{"formula": "KHg2AlO4", "sg": "P2/c", "xc": "DFT-r2SCAN", "volume per atom [Å³ per atom]": 18.1}
{"formula": "BaNi20N4", "sg": "P4/mmm", "xc": "DFT-r2SCAN", "crystal density [g/cc]": 7.52, "E_hull (compound itself excluded from the hull) [meV per atom]": 79, "cohesive energy [eV atom⁻¹]": 4.57, "total DOS at the Fermi energy [per eV per atom]": 0.81}
{"formula": "karrooite (MgTi2O5)", "sg": "Cmcm", "xc": "r²SCANh", "net magnetic moment μ [Bohr magnetons per atom]": 0.00}
{"formula": "Cs12Ag5BiAuTa5Te22Se2", "sg": "C2", "xc": "r²SCAN+rVV10", "E_form [eV atom⁻¹]": -0.76}
{"formula": "Mo4Ni6AlSi", "sg": "R-3m", "xc": "DFT-r2SCAN", "G [GPa]": 142, "Young's modulus [GPa]": 358}
{"formula": "Sc2WO6", "sg": "P321", "case": "interstitial H", "xc": "derived from HSE06, and from the study of a defect (r²SCAN, against HSE06's band edges, with one trapped carrier's self-interaction removed), and from the study of a defect (r²SCAN, against HSE06's band edges)", "defect formation energy of hydrogen in the +1 charge state at the hydrogen donor transition level [eV]": 1.08}
{"formula": "NaLiMgSnSe4", "sg": "I-4", "xc": "DFT-HSE06", "calculated direct gap Eg^dir [eV]": 2.95, "calculated SOC-corrected band gap [eV]": 2.86}
{"formula": "Fe7NiAuB8", "sg": "Pmmn", "xc": "DFT-r2SCAN", "remark": "the magnetic order is undecided", "maximum local magnetic moment [μB]": 2.10, "net magnetization [T]": 0.72, "magnitude of the spin polarisation of the Fermi-level density of states [%]": 24, "min(E_non-FM) − EFM [meV per magnetic atom]": 0.0}
{"formula": "AgGaAl2P2S2", "sg": "Pmc21", "xc": "derived from a search for surface states (r²SCAN)", "surface-to-bulk band gap ratio (semilocal DFT) [%]": 98}
{"formula": "MnAl7Nb7WO32", "sg": "Pm", "xc": "r²SCAN0", "remark": "the magnetic order is undecided", "maximum local magnetic moment [μB]": 4.07, "net magnetization [T]": 0.10}
{"formula": "(001) Hf3Os2Au2 surface", "sg": "I4/mmm", "xc": "DFT-r2SCAN", "work function Φ [eV]": 4.91}
{"formula": "Ag11AlTcO4(PO4)3", "sg": "P1", "xc": "DFT-r2SCAN", "calculated bandgap [eV]": 0.71}
{"formula": "Zr5Ag2H8", "sg": "I4/mmm", "xc": "DFT-PBEsol", "bulk elastic modulus [GPa]": 136}
{"formula": "B3C2N5", "sg": "P3m1", "xc": "r²SCAN+rVV10", "area-normalized exfoliation energy [meV Å⁻²]": 71.8, "exfoliation energy E_exf (dispersion term omitted) [meV Å⁻²]": 40.4}
{"formula": "Ti3Ir4Al", "sg": "I4/mmm", "xc": "DFT-r2SCAN", "E_form [eV atom⁻¹]": -0.97}
{"formula": "wolframite-type gallium tantalate", "sg": "P2/c", "case": "neutral O vacancy defect", "xc": "DFT-r2SCAN", "change in total cell magnetization due to one vacancy [μB]": 0.00}
{"formula": "Ca3LaFe8As8", "sg": "P4/mmm", "xc": "DFT-r2SCAN", "G [GPa]": 24, "Young's modulus [GPa]": 65}
{"formula": "Nb2Ru3Ge2", "sg": "R3m", "case": "(01-18) surface", "xc": "DFT-r2SCAN", "remark": "may be polar", "surface energy per unit area [J m-2]": 2.24}
{"formula": "(10-11) Hf3O surface", "sg": "R-3c", "xc": "DFT-r2SCAN", "surface energy per unit area [J m-2]": 2.24}
{"formula": "(111) InBH4 surface", "sg": "P42/nmc", "xc": "DFT-r2SCAN", "surface energy per unit area [J m-2]": 0.02}
{"formula": "hafnium diarsenide (HfAs2)", "sg": "P4/nmm", "xc": "DFT-r2SCAN", "volume per atom [Å³ per atom]": 18.8}
{"formula": "Lu2O2Te", "sg": "Amm2", "xc": "DFT-r2SCAN", "crystal density [g/cc]": 8.81, "E_hull (compound itself excluded from the hull) [meV per atom]": 29, "cohesive energy [eV atom⁻¹]": 6.46}
{"formula": "Cs2RbTeF", "sg": "Imma", "xc": "DFT-HSE06", "calculated direct gap Eg^dir [eV]": 2.92, "calculated SOC-corrected band gap [eV]": 2.68}
{"formula": "Cs7Pd12S16", "sg": "Pmm2", "xc": "DFT-r2SCAN", "E_form [eV atom⁻¹]": -0.83}